r2SCAN gives silver manganese chromium sulfide (AgMnCr4S8) (No. 216) a N_4d(EF) of Ag in states/(eV·Ag atom) of 0.28, a N_3d(EF) of Mn in states/(eV·Mn atom) of 0.24, a N_3d(EF) of Cr in states/(eV·Cr atom) of 0.29 and a N_3p(EF) of S in states/(eV·S atom) of 0.37.
r2SCAN+rVV10 gives CrTi3Se8 (R-3m) a N_3d(EF) of Cr in states/(eV·Cr atom) of 0.38, a N_3d(EF) of Ti in states/(eV·Ti atom) of 0.21 and a N_4p(EF) of Se in states/(eV·Se atom) of 0.34.
r2SCAN predicts that the Ce-Ni-Sn compound CeNi5Sn (No. 194) has a N_5d(EF) of Ce in states/(eV·Ce atom) of 0.19, a N_4f(EF) of Ce in states/(eV·Ce atom) of 0.89, a N_3d(EF) of Ni in states/(eV·Ni atom) of 0.64, a N_5s(EF) of Sn in states/(eV·Sn atom) of 0.035 and a N_5p(EF) of Sn in states/(eV·Sn atom) of 0.30.
r2SCAN predicts that NiMn2Se4 (C2/m) has a N_3d(EF) of Ni in states/(eV·Ni atom) of 0.28, a N_3d(EF) of Mn in states/(eV·Mn atom) of 0.24 and a N_4p(EF) of Se in states/(eV·Se atom) of 0.34.
r2SCAN predicts that AgTi6S12 (C2/m) has a N_4d(EF) of Ag in states/(eV·Ag atom) of 0.059, a N_3d(EF) of Ti in states/(eV·Ti atom) of 0.90 and a N_3p(EF) of S in states/(eV·S atom) of 0.089.
r2SCAN+rVV10 predicts that Ba2Sr2Pt (C2/m) has a N_5d(EF) of Ba in states/(eV·Ba atom) of 0.64, a N_4d(EF) of Sr in states/(eV·Sr atom) of 0.48 and a N_5d(EF) of Pt in states/(eV·Pt atom) of 0.044.
r2SCAN gives palladium germanide (PdGe4) (No. 68) a N_4d(EF) of Pd in states/(eV·Pd atom) of 0.16, a N_4s(EF) of Ge in states/(eV·Ge atom) of 0.051 and a N_4p(EF) of Ge in states/(eV·Ge atom) of 0.25.
r2SCAN gives the Sc-Hf-Co compound Sc2HfCo2 (No. 65) a N_3d(EF) of Sc in states/(eV·Sc atom) of 0.61, a N_5d(EF) of Hf in states/(eV·Hf atom) of 0.37 and a N_3d(EF) of Co in states/(eV·Co atom) of 0.19.
r2SCAN+rVV10 predicts that Tl3PaPu2Te6 (C2/m) has a N_5s(EF) of Te in states/(eV·Te atom) of 0.002 and a N_5p(EF) of Te in states/(eV·Te atom) of 0.021.
r2SCAN gives calcium thorium hydride (CaThH4) (No. 123) a N_3d(EF) of Ca in states/(eV·Ca atom) of 0.30, a N_6d(EF) of Th in states/(eV·Th atom) of 0.85, a N_5f(EF) of Th in states/(eV·Th atom) of 0.18 and a N_1s(EF) of H in states/(eV·H atom) of 0.008.
r2SCAN gives the In-Ga-Bi compound InGa4Bi (No. 216) a N_5s(EF) of In in states/(eV·In atom) of 0.18, a N_5p(EF) of In in states/(eV·In atom) of 0.31, a N_4s(EF) of Ga in states/(eV·Ga atom) of 0.13, a N_4p(EF) of Ga in states/(eV·Ga atom) of 0.31, a N_6s(EF) of Bi in states/(eV·Bi atom) of 0.043 and a N_6p(EF) of Bi in states/(eV·Bi atom) of 0.63.
r2SCAN gives lanthanum silver tin germanide (LaAg2SnGe) (No. 107) a N_4p(EF) of Ge in states/(eV·Ge atom) of 0.21.